Calculated properties

In_Ru in a-Ru50Zr50, averaged over sites by PBEsol on r2SCAN geometries (remark: not checked against measurements; a learned potential made the glass; some hops differ from the host atom's; sites were chosen for an easy hop of the host's atom) => binding energy to a neighboring Ru vacancy (positive = attractive) 0.00 eV
Zr_Ru in a-Ru37Ta37N26, averaged over sites by r2SCAN (remark: not checked against measurements; a learned potential made the glass; only 1 site gave a value; sites were chosen for an easy hop of the host's atom) => binding energy to a neighboring Ru vacancy (positive = attractive) -0.25 eV
Li_Ru in a-Ru80P20, averaged over sites by PBEsol on r2SCAN geometries (remark: not checked against measurements; a learned potential made the glass; only 2 sites gave a value; sites were chosen for an easy hop of the host's atom) => binding energy to a neighboring Ru vacancy (positive = attractive) 0.13 eV, migration barrier into a neighboring Ru vacancy 0.37 eV
Pt_Ru in a-Ru46W28N26, averaged over sites by r2SCAN (remark: not checked against measurements; a learned potential made the glass; only 1 site gave a value; sites were chosen for an easy hop of the host's atom) => binding energy to a neighboring Ru vacancy (positive = attractive) 0.12 eV